With r²SCAN, we obtain for Ta$_{6}$CN$_{5}$ [P2/m] (at 6 GPa) a density of states within about 0.4 eV of the Fermi level of 0.355 states/eV per atom.

Calculations on Pd$_{3}$As [I$\bar{4}$] (+2% biaxial strain in the (001) plane, other dimensions held) with GGA-PBE yield a density of states within about 0.4 eV of the Fermi level of 0.453 states/eV per atom.

Calculations on Ag$_{3}$Cu$_{3}$Sn$_{2}$ [Pm] (+0.8% uniaxial strain along [001]) with PBEsol+D3 yield a density of states within about 0.4 eV of the Fermi level of 0.259 states/eV per atom.

With GGA-PBEsol, we obtain for Mn3GaN [P4/mmm] (on the lattice of Mn3NiN) (remark: doubtful: the cells may be in different spin or electronic states, so their differences needn't come from the stated change) a density of states within about 0.4 eV of the Fermi level of 0.914 states/eV per atom and a largest spin moment on one atom of 1.518 μB. Experiment gives unstrained Mn3GaN (cubic, Pm-3m) an ordered moment of 2.34 μB (for Mn, 4.2 K).

Calculations on WC [P63mc] with revPBE yield a density of states within about 0.4 eV of the Fermi level of 0.525 states/eV per atom.

Calculations on Ru$_{2}$WVO$_{8}$ [Cmmm] (on the lattice of Hf2WVO8) with r²SCAN yield a density of states within about 0.4 eV of the Fermi level of 0.428 states/eV per atom, a spin polarisation near the Fermi level of -66.24 % and a largest spin moment on one atom of 1.605 μB.

With TPSS, we obtain for Sn$_{5}$Ge [Cm] a density of states within about 0.4 eV of the Fermi level of 0.101 states/eV per atom.

With r²SCAN, we obtain for Ba$_{3}$HfPb$_{2}$O$_{9}$ [P4/mmm] (remark: doubtful) a density of states within about 0.4 eV of the Fermi level of 0.032 states/eV per atom.

Calculations on RuPtRh$_{2}$Al$_{8}$ [C2/m] with GGA-PBEsol yield a density of states within about 0.4 eV of the Fermi level of 0.397 states/eV per atom.

Calculations on WSeTe [Pm] with PBE+D3(BJ) yield a density of states within about 0.4 eV of the Fermi level of 0.282 states/eV per atom.

Calculations on NbSSe [P3m1] with GGA-PBEsol (remark: doubtful) yield a density of states within about 0.4 eV of the Fermi level of 0.685 states/eV per atom.

Calculations on Co$_{3}$NiSi$_{8}$ [C2/m] with DFT-LDA yield a density of states within about 0.4 eV of the Fermi level of 0.266 states/eV per atom.

Calculations on HfNb$_{5}$N$_{6}$ [Cmmm] with GGA-PBEsol yield a density of states within about 0.4 eV of the Fermi level of 0.443 states/eV per atom.

Calculations on FePt [R-3m] (no spin) with DFT-LDA yield a density of states within about 0.4 eV of the Fermi level of 1.857 states/eV per atom.

With GGA-PBE, we obtain for IrO2 [Pa-3] (remark: doubtful) a density of states within about 0.4 eV of the Fermi level of 0.637 states/eV per atom.

With WC+SOC, we obtain for Pt [Fm-3m] (remark: doubtful) a density of states within about 0.4 eV of the Fermi level of 1.431 states/eV per atom.